* vapor-phase ligand metathesis of NbF5 with SiCl(CH3)3 giving NbClF4 and SiF(CH3)3: ωB97X-D3(BJ) Nb–Cl internuclear separation for the new bond in the first-listed product 2.25 Å, Nb–Cl Mayer bond order in the first product (new bond) 1.12, first product's Hirshfeld charge on niobium 1.06 e, Si-F bond length in the second product (bond formed by the reaction) 1.62 Å, Si–F Mayer bond order in the second product (new bond) 1.07, net charge on Si in the second product from Hirshfeld population analysis 0.45 e
* abstraction saddle point of the gas-phase reaction Nb(CH3)3Cl2 + CH3 → Nb(CH3)3Cl + CH3Cl, doublet reaction channel: ωB97X-D3(BJ) breaking Nb–Cl bond length 2.35 Å, bond order (Mayer) of the Nb–Cl bond undergoing cleavage 0.96, distance between the C and Cl atoms of the bond being made 2.21 Å, Mayer's bond order for the nascent carbon-chlorine bond 0.41
* an intermediate of the gas-phase protolysis Nb(OH)3Cl2 + H2O → Nb(OH)4Cl + HCl, singlet, whose only reacting bonds are the old H-O and the new Nb-O: ωB97X-D3(BJ) Nb-Cl bond length (bond that breaks during the reaction) 3.54 Å, Mayer bond order (MBO) of the Nb–Cl bond cleaved during the reaction 0.17, H-O bond length (bond that breaks during the reaction) 1.02 Å, Mayer bond order (MBO) of the H–O bond cleaved during the reaction 0.79, separation of the niobium and oxygen atoms between which the reaction forms a bond 2.21 Å, Mayer bond index of the Nb-O bond that the reaction creates 0.45